Computed values

Formula & Symmetry & Case & Theory & Remark & Result \\
\hline
LuAlTa$_2$O$_8$ & #3 & - & r²SCAN & - & theoretical electronic band gap 4.21 eV \\
Na3AuI4 & R-3m & - & PET-MAD-S 1.6 (machine-learned potential) & - & minimum optical phonon frequency ω$_{min}$ at the Γ point (imaginary modes negative) -33.29 1/cm \\
cubic perovskite cesium cadmium fluoride & Pm$\bar{3}$m & - & GLLB-SC & doubtful & directionally averaged hole effective mass (harmonic mean) 1.009 m_0 \\
ordered HgS$_{0.25}$Se$_{0.25}$Te$_{0.5}$ & #25 & - & GGA-PBE & doubtful & density of states within about 0.2 eV of the Fermi energy 0.482 states/eV per atom \\
Ge$_9$Si$_5$ & #160 & biaxially strained by -1.6% in the (0001) plane & GGA-PBE & - & strain energy 6.553 meV atom⁻¹; avg. in-plane stress (+ = tension) -2.997 GPa \\
L12 Ni3Fe & Pm-3m & -0.5% uniaxial strain along [001] & LDA & - & density ρ 9.398 g/cc; mean nearest-neighbor separation 2.435 Å; minimum first-shell coordination distance d$_{min}$ of Ni 2.435 Å; largest Ni–ligand distance in the first coordination shell 2.444 Å; average transverse strain 0.190 % \\
Ca$_2$BiNbO$_6$ & #123 & - & MACE-MPA-0 (machine-learned potential) & without LO-TO splitting & highest phonon wavenumber at q = 0 (without LO–TO splitting) 687 1/cm \\
Cd$_2$SSe & #156 & - & PET-OMAD-S (machine-learned potential) & - & ΔE$_f$ -0.59 eV/atom \\